Ba$_2$CaTi$_3$O$_9$ [P$\bar{3}$m1, #164] was studied in GGA-PBEsol, where its mean electron effective mass equals 0.56 electron masses.
NaLi$_2$F$_3$ [P2/m, #10] was studied in GGA-PBEsol, where its mean electron effective mass equals 0.72 electron masses.
Within GGA-PBE, Sr$_2$TiSnO$_6$ [P4/mmm, #123] is found to have a mean electron effective mass of 0.66 electron masses.
AgSbNCl [R3m] was studied in GGA-PBE, where its mean electron effective mass equals 0.32 electron masses.
Within r²SCAN, MgIn$_2$HfO$_6$ [P$\bar{3}$m1, #164] (+2.25% [11$\bar{2}$0] uniaxial strain, lateral dimensions fixed) is found to have a mean electron effective mass of 0.33 electron masses.
Within GGA-PBEsol, rock-salt AgCl [Fm-3m] is found to have a mean electron effective mass of 0.25 electron masses. Experiment gives it an electron mass of 0.431 m_e (polaron mass, low temperature, cyclotron resonance).
ScBN2 [Aem2] (on the lattice of GaBN2) was studied in r2SCAN+rVV10, where its mean electron effective mass equals 0.50 electron masses.
Within WC, YSc$_2$Al$_2$N$_5$ [R$\bar{3}$m, #166] is found to have a mean electron effective mass of 0.30 electron masses.
AlC2N [P2221] was studied in GGA-PBEsol, where its mean electron effective mass equals 0.55 electron masses.
PbCdTe$_2$ [R3m, #160] was studied in LDA, where its mean electron effective mass equals 0.40 electron masses.
Mg2HgSeTe2 [I-4m2] was studied in GGA-PBEsol, where its mean electron effective mass equals 0.09 electron masses.
Within r²SCAN, orthorhombic BaPbO$_3$ is found to have a mean electron effective mass of 0.54 electron masses.